rev-vdW-DF2 on r2SCAN+rVV10 geometries predicts that one Re atom on free-standing monolayer 1H-MoS2 with a 21.8° tilt boundary of pentagons and heptagons, with Mo-Mo bonds (remark: the same calculation in r2SCAN+rVV10 missed its lab check) has an energy of the most strongly bound site measured from the adatom state on the pristine sheet of -4.42 eV.